Simulation summary

Compound	System	Theory	Remark	Reaction energy of ligand uptake [eV]
α-AlF3(01-12) with one added AlF3 unit	reaction Al(acac)2* + F* + Hacac(g) → Al(acac)3* + HF(g) at the added Al atom (originally bonded to 5 F), 1.92 nm² cell	HSE06-D3(BJ)//r²SCAN+rVV10	not checked against measurements; a state may be metastable; crowded by its periodic images	-0.04